DFT results

Q: What does GGA-PBEsol give for Cd2BeS2Se (space group Imm2)?
A: The electron effective mass is 0.16 m₀.

Task: estimate the r²SCAN result for PtAg3 (space group Pm-3m) (+3.6% shear strain between [001] and [110]).
Answer: computed band-gap energy 0.00 eV

Q: What does rMS-RPBEl give for FeGaZn (space group Pmmm)?
A: The average DOS within approximately ±0.2 eV of the Fermi level is 0.565 states/eV per atom, the mean Fermi velocity ⟨vF⟩ is 4.313 10⁵ m/s, the degree of spin polarisation around EF is -40.55 % and the largest atomic spin magnetic moment is 1.680 μ_B.

Q: What does SevenNet-l3i5 (machine-learned potential) give for EuMg5 (space group P6/mmm)?
A: The Voigt–Reuss–Hill shear modulus is 15.09 GPa, the Young's modulus (Voigt–Reuss–Hill average) is 38.93 GPa, the elastic stiffness c11 is 48.32 GPa, the elastic stiffness c12 is 21.50 GPa, the elastic stiffness c13 is 20.14 GPa and the elastic stiffness c33 is 58.86 GPa.

Q: What does SCAN give for Ca3Ag2Sn2As4 (space group P-3m1)?
A: The computed band-gap energy is 0.00 eV.

Task: estimate the GGA-PBEsol result for Sn3Bi2Se6 (space group P-31m).
Answer: E_form -0.35 eV per atom

Q: What does LDA give for HgAsSb (space group P3m1) (+2% biaxial strain in the (0001) plane)?
A: The average in-plane normal stress (+ tensile, − compressive) is 1.319 GPa.

Q: What does PET-OMat-S (machine-learned potential) give for Rb2K2ZnP2 (space group R-3m)?
A: The lowest q = 0 optical phonon frequency ν_opt (minus sign if imaginary) is 44.54 1/cm.

Q: What does MACE-MPA-0 (machine-learned potential) give for FeCo3Ni (space group P21/m)?
A: The bulk modulus K is 174 GPa.

Task: estimate the rSCAN result for WNiAl (space group Cmmm) (remark: doubtful: it includes the strain energy of another functional's geometry).
Answer: E_form -0.15 eV per atom

Q: What does GGA-PBEsol give for SrCoCuGa2 (space group P4/mmm)?
A: The average DOS within approximately ±0.2 eV of the Fermi level is 0.432 states/eV per atom.

Task: estimate the HSE result for MnTe2 (manganese ditelluride) (space group Fd-3m).
Answer: computed band-gap energy 0.00 eV

Q: What does HSE give for Ti3Sb4 (space group I4/mmm) (remark: doubtful: it includes the strain energy of another functional's geometry)?
A: The E_form is -0.39 eV per atom.

Q: What does HSE give for ordered In0.6Al0.4P0.6Sb0.4 (space group Imm2) (-0.5% uniaxial strain along [100])?
A: The computed direct band gap is 1.175 eV.

Task: estimate the r2SCAN+D3(BJ) result for TaW3S4Se4 (space group Imm2).
Answer: E_form -0.87 eV per atom

Task: estimate the GW (G0W0 from HSE06) result for CaAg2S2 (space group P-3m1) (at 10 GPa).
Answer: computed band-gap energy 2.28 eV

Q: What does r²SCAN give for NiVO4 (space group P2/c)?
A: The average DOS within approximately ±0.4 eV of the Fermi level is 0.307 states/eV per atom, the degree of spin polarisation around EF is 79.88 % and the largest atomic spin magnetic moment is 0.933 μ_B.

Task: estimate the GGA-PBEsol result for TaMnPd6 (space group P4/mmm) (at 5 GPa).
Answer: V/N 14.3 Å³ per atom

Task: estimate the GGA-PBEsol result for Pb3HfMn2O9 (space group P-3m1).
Answer: E_form -1.90 eV per atom

Task: estimate the GGA-PBEsol result for Ca3MgFe2O9 (space group P-3m1).
Answer: total magnetic moment per atom 0.00 μ_B/atom

Task: estimate the r²SCAN result for InScSe2 (space group C2/m).
Answer: computed band-gap energy 0.00 eV

Q: What does HSE give for MgNi2TaO6 (space group R3)?
A: The computed band-gap energy is 0.00 eV.

Task: estimate the SevenNet-0 (machine-learned potential) result for La2Hf2O5Se2 (space group I4/mmm) (-0.75% biaxial strain in the (001) plane).
Answer: strain energy 0.993 meV per atom and average in-plane normal stress (+ tensile, − compressive) -1.138 GPa

Q: What does r2SCAN+D3(BJ) give for V2W2S7Te (space group P3m1) (on the lattice of Nb2W2S7Te)?
A: The average distance from each atom to its closest neighbor is 2.424 Å and the mean distance between the V site and its first-shell neighbors is 2.366 Å.